DFT results

compound & symmetry & case & functional & LTC in the direction of easiest heat flow at 400 K from the phonon Boltzmann equation at the r2SCAN level [W/(m·K)] & κL (avg., isotopically pure, 400 K, r2SCAN-BTE) [W/(m·K)] & four-phonon scattering fraction for heat-carrying modes at 400 K from the Boltzmann transport equation with r2SCAN [%] & Λ at κ_cum/κL = 0.5 (r2SCAN phonon BTE, 400 K) [nm] & BTE-calculated LTC along the a axis at 400 K using r2SCAN [W/(m·K)] & b-axis κl at T = 400 K obtained by solving the BTE with the r²SCAN functional [W/(m·K)] \\
\hline
CsRbPd2Te4 & C2221 & temperature: 400 & r²SCAN+rVV10 & 0.28 & 0.24 & 17 & 6.8 & 0.18 & 0.26 \\